Calculated properties

[mTASK] Al5P2AsSb2 (space group I-4m2): calculated direct gap Eg,dir = 1.878 eV
[LDA] Zn2HgMgTe4 (space group Amm2), -1% biaxial strain in the (010) plane: calculated band-gap energy = 0.4 eV
[PBEsol] PtCo4Ru2GeSi4 (space group I4mm): mean density of states in a window of roughly ±0.4 eV centred on EF = 0.679 states/eV per atom, electron spin polarization in an energy window around EF = -7.77 %, highest spin magnetic moment among all atomic sites = 0.626 Bohr magnetons
[LDA] Al2NiIrCo4 (space group Cmmm) (remark: doubtful: it includes the strain energy of another functional's geometry): enthalpy of formation = -0.3 eV atom⁻¹